DFT results

r2SCAN+D4 run on Na₆OSe₂ [P3̄m1], on the lattice of Na6OTe2 finished: lowest ω_opt(Γ) (< 0 if imaginary) = -65.28 1/cm, orientationally averaged electronic relative permittivity ε_r,∞ = 3.984, direction-averaged n(0) = 1.996
r2SCAN run on TaW₇ [P4/mmm] finished: lowest ω_opt(Γ) (< 0 if imaginary) = 130.5 1/cm
PET-MAD-S 1.6 (machine-learned potential) run on BaPbF₄ [P4/mmm] finished: lowest ω_opt(Γ) (< 0 if imaginary) = 44.69 1/cm
PBEsol run on Pb4SnSe2Te3 [R3m], -3% biaxial strain in the (0001) plane finished: lowest ω_opt(Γ) (< 0 if imaginary) = 34.16 1/cm
HSE12 run on bismuth-I, +0.8% biaxial strain in the (11-20) plane finished: lowest ω_opt(Γ) (< 0 if imaginary) = 97.41 1/cm
PBEsol run on magnesium selenide (MgSe) [P4₂/mnm], -0.8% biaxial strain in the (100) plane finished: lowest ω_opt(Γ) (< 0 if imaginary) = 26.18 1/cm, orientationally averaged electronic relative permittivity ε_r,∞ = 4.523, direction-averaged n(0) = 2.127; vs measured: unstrained MgSe (phase not stated): refractive index 2.42 (at 589 nm); unstrained MgSe (rock-salt, Fm-3m): electronic permittivity 5.95
r2SCAN run on Ta₄Nb₃ [P6/mmm] finished: lowest ω_opt(Γ) (< 0 if imaginary) = 75.92 1/cm
PBEsol run on tetragonal diplatinum silicide finished: lowest ω_opt(Γ) (< 0 if imaginary) = 44.96 1/cm
PET-OMat-S+D3(BJ) (machine-learned potential) run on In₂Se₂BrI [Cm], on the lattice of In2Te2BrI finished: lowest ω_opt(Γ) (< 0 if imaginary) = 23.46 1/cm
HSE06 run on CsRbHCl [R3m], +1.6% biaxial strain in the (0001) plane finished: lowest ω_opt(Γ) (< 0 if imaginary) = 46.40 1/cm
PET-MAD-S 1.6 (machine-learned potential) run on LaIrAl₆ [P4/mmm] finished: lowest ω_opt(Γ) (< 0 if imaginary) = 88.76 1/cm
MACE-MPA-0 (machine-learned potential) run on CsRb₂Ir₃Te₆ [Cm] finished: lowest ω_opt(Γ) (< 0 if imaginary) = 46.10 1/cm